DFT results

r2SCAN predicts that K3Tl3CdF8 [R-3m] has an electron density of states mass of 0.92 m_e, an effective density of conduction states at 300 K of 2.2e+19 per cm³, a distance to the next conduction band of 0.10 eV, a hole mass of 13 m_e, a hole density of states mass of 11 m_e and an effective density of valence states at 300 K of 9.6e+20 per cm³. r²SCAN+rVV10 predicts that CdInPSe [R3m, rhombohedral] has an electron density of states mass of 0.082 m_e, an effective density of conduction states at 300 K of 5.9e+17 per cm³, a distance to the next conduction band of 1.26 eV, a hole mass of 0.54 m_e, a hole density of states mass of 1.2 m_e and an effective density of valence states at 300 K of 3.5e+19 per cm³. r2SCAN predicts that barium strontium indium oxide (Ba2SrIn2O6) [I4/mmm, tetragonal] has an electron density of states mass of 0.38 m_e, an effective density of conduction states at 300 K of 5.8e+18 per cm³, a distance to the next conduction band of 1.82 eV, a hole mass of 0.99 m_e, a hole density of states mass of 2.0 m_e and an effective density of valence states at 300 K of 7.1e+19 per cm³. r²SCAN+rVV10 predicts that cesium lithium actinium antimonide (CsLi2AcSb2) [P-3m1, trigonal] has an electron density of states mass of 1.4 m_e, an effective density of conduction states at 300 K of 4.1e+19 per cm³, a distance to the next conduction band of 0.67 eV, a hole mass of 0.48 m_e, a hole density of states mass of 1.0 m_e and an effective density of valence states at 300 K of 2.5e+19 per cm³. r²SCAN+U+rVV10 gives thallium manganese bromide (Tl3MnBr5) [I4/mcm, tetragonal] an electron density of states mass of 1.8 m_e, an effective density of conduction states at 300 K of 6.2e+19 per cm³, a distance to the next conduction band of its spin of 0.40 eV, a hole mass of 1.1 m_e, a hole density of states mass of 4.0 m_e and an effective density of valence states at 300 K of 2e+20 per cm³. r2SCAN predicts that potassium thallium zirconium fluoride (KTlZrF6) [P-31c, trigonal] has an electron density of states mass of 1.1 m_e, an effective density of conduction states at 300 K of 2.9e+19 per cm³, a distance to the next conduction band of 0.86 eV, a hole mass of 1.8 m_e, a hole density of states mass of 1.7 m_e and an effective density of valence states at 300 K of 5.6e+19 per cm³. r²SCAN+rVV10 gives C14H16O2Pd [C2221, orthorhombic] an electron density of states mass of 7.9 m_e, an effective density of conduction states at 300 K of 5.5e+20 per cm³, a distance to the next conduction band of 0.00 eV, a hole mass of 7.4 m_e, a hole density of states mass of 11 m_e and an effective density of valence states at 300 K of 8.9e+20 per cm³. r²SCAN+U+rVV10 predicts that thallium iron chloride (Tl2Fe2Cl7) [Cm, monoclinic] has an electron density of states mass of 7.3 m_e, an effective density of conduction states at 300 K of 5e+20 per cm³, a distance to the next conduction band of its spin of 0.00 eV, a distance to the conduction bottom of the other spin of 1.60 eV, a hole density of states mass of 20 m_e and an effective density of valence states at 300 K of 2.2e+21 per cm³. r²SCAN+rVV10 gives potassium silver tin telluride (K2Ag2SnTe4) [Fmm2, orthorhombic] an electron density of states mass of 0.37 m_e, an effective density of conduction states at 300 K of 5.6e+18 per cm³, a distance to the next conduction band of 1.89 eV, a hole mass of 0.56 m_e, a hole density of states mass of 0.83 m_e and an effective density of valence states at 300 K of 1.9e+19 per cm³. r²SCAN+rVV10 gives Rb2CaThTe4 [P2/m] an electron density of states mass of 1.0 m_e, an effective density of conduction states at 300 K of 2.7e+19 per cm³, a distance to the next conduction band of 0.80 eV, a hole mass of 0.99 m_e, a hole density of states mass of 1.2 m_e and an effective density of valence states at 300 K of 3.4e+19 per cm³. r²SCAN+rVV10 gives MnSeS [R3m, rhombohedral] an electron density of states mass of 3.1 m_e, an effective density of conduction states at 300 K of 1.4e+20 per cm³, a distance to the next conduction band of its spin of 0.10 eV, a hole mass of 0.54 m_e, a hole density of states mass of 0.75 m_e and an effective density of valence states at 300 K of 1.6e+19 per cm³. r2SCAN predicts that sodium rhenium fluoride (NaReF8) [P4/nmm, tetragonal] has an electron density of states mass of 16 m_e, an effective density of conduction states at 300 K of 1.7e+21 per cm³, a distance to the next conduction band of 0.00 eV, a hole mass of 7.6 m_e, a hole density of states mass of 8.9 m_e and an effective density of valence states at 300 K of 6.6e+20 per cm³. r2SCAN gives KVTeO6 [P-31c] an electron density of states mass of 2.8 m_e, an effective density of conduction states at 300 K of 1.2e+20 per cm³, a distance to the next conduction band of 0.00 eV, a hole mass of 7.6 m_e, a hole density of states mass of 11 m_e and an effective density of valence states at 300 K of 9.6e+20 per cm³. r2SCAN predicts that MgAgAs-type HoAuSn has an electron density of states mass of 1.4 m_e, an effective density of conduction states at 300 K of 4.1e+19 per cm³, a distance to the next conduction band of 2.15 eV, a hole mass of 0.34 m_e, a hole density of states mass of 1.2 m_e and an effective density of valence states at 300 K of 3.4e+19 per cm³. r²SCAN+U gives TlMo3O8 [C2/m] an electron density of states mass of 4.5 m_e, an effective density of conduction states at 300 K of 2.4e+20 per cm³, a distance to the next conduction band of its spin of 0.08 eV, a hole mass of 3.4 m_e, a hole density of states mass of 7.4 m_e and an effective density of valence states at 300 K of 5.1e+20 per cm³. r²SCAN+rVV10 gives NbSeBr3 [P2/c] an electron density of states mass of 2.1 m_e, an effective density of conduction states at 300 K of 7.6e+19 per cm³, a distance to the next conduction band of 0.25 eV, a hole mass of 2.3 m_e, a hole density of states mass of 2.3 m_e and an effective density of valence states at 300 K of 8.5e+19 per cm³. r²SCAN+rVV10 predicts that Bi2Sn2Te2S3 [P-3m1, trigonal] has an electron density of states mass of 0.13 m_e, an effective density of conduction states at 300 K of 1.2e+18 per cm³, a distance to the next conduction band of 0.87 eV, a hole mass of 0.20 m_e, a hole density of states mass of 0.20 m_e and an effective density of valence states at 300 K of 2.2e+18 per cm³. r²SCAN+rVV10 gives francium silver scandium chloride (Fr2AgScCl6) [Fm-3m, cubic] an electron density of states mass of 21 m_e, an effective density of conduction states at 300 K of 2.4e+21 per cm³, a distance to the next conduction band of 0.00 eV, a hole mass of 1.2 m_e, a hole density of states mass of 9.0 m_e and an effective density of valence states at 300 K of 6.8e+20 per cm³. r²SCAN+rVV10 predicts that Tl2ZnBr3Cl [P21/m, monoclinic] has an electron density of states mass of 0.96 m_e, an effective density of conduction states at 300 K of 2.4e+19 per cm³, a distance to the next conduction band of 0.05 eV, a hole mass of 1.1 m_e, a hole density of states mass of 3.5 m_e and an effective density of valence states at 300 K of 1.7e+20 per cm³. r²SCAN+rVV10 predicts that rubidium thallium protactinium telluride (Rb2TlPaTe4) [P2/m, monoclinic] has an electron density of states mass of 15 m_e, an effective density of conduction states at 300 K of 1.5e+21 per cm³, a distance to the next conduction band of 0.00 eV, a hole mass of 0.76 m_e, a hole density of states mass of 0.93 m_e and an effective density of valence states at 300 K of 2.2e+19 per cm³. r²SCAN+U+rVV10 gives C4H20MnN2O10S2 [P-1] an electron density of states mass of 2.0 m_e, an effective density of conduction states at 300 K of 7.3e+19 per cm³, a distance to the next conduction band of its spin of 0.04 eV, a hole density of states mass of 15 m_e, an effective density of valence states at 300 K of 1.5e+21 per cm³ and a distance to the next valence band of its spin of 0.06 eV. r²SCAN+rVV10 predicts that cesium gadolinium yttrium sulfide (Cs2GdYS4) [P-3m1, trigonal] has an electron density of states mass of 0.98 m_e, an effective density of conduction states at 300 K of 2.5e+19 per cm³, a distance to the next conduction band of its spin of 0.03 eV, a hole mass of 1.5 m_e, a hole density of states mass of 3.4 m_e and an effective density of valence states at 300 K of 1.6e+20 per cm³. r²SCAN+rVV10 predicts that Sb2SeS2 [Pnma, orthorhombic] has an electron density of states mass of 0.81 m_e, an effective density of conduction states at 300 K of 1.8e+19 per cm³, a distance to the next conduction band of 0.00 eV, a hole mass of 0.18 m_e, a hole density of states mass of 0.41 m_e and an effective density of valence states at 300 K of 6.5e+18 per cm³. r²SCAN+rVV10 gives Cs2LiScAt6 [Fm-3m, cubic] an electron density of states mass of 8.1 m_e, an effective density of conduction states at 300 K of 5.8e+20 per cm³, a distance to the next conduction band of 0.00 eV, a hole mass of 0.95 m_e, a hole density of states mass of 3.7 m_e and an effective density of valence states at 300 K of 1.8e+20 per cm³.